Simulation summary

## gas-phase dissociative ionization e⁻ + AlCl(OSiMe3) → AlCl + OSiMe3⁺ (rearranged) + 2 e⁻
r²SCAN-D4//ωB97X-D3(BJ) results
remark: not checked against measurements
thermochemical threshold energy at 0 K: 9.95 eV